Computed values

formula; symmetry; system; functional; remark; γ_surf [J m⁻²]
(010)-oriented NbWO4 surface; Cmmm, #65; film thickness 10.5 Å; PET-MAD-S 1.6 (machine-learned potential); -; 1.55
(001)-oriented B20 MnSi surface; -; film thickness 8.9 Å; DFT (PBEsol); -; 2.47
(11-20)-oriented RhPt surface; R-3m, #166; film thickness 9.5 Å; DFT (PBE); doubtful: it includes the strain energy of another functional's geometry; 2.11
(010)-oriented AlBN2 surface; Pmc21, #26; film thickness 10.0 Å; DFT (PBEsol); -; 2.92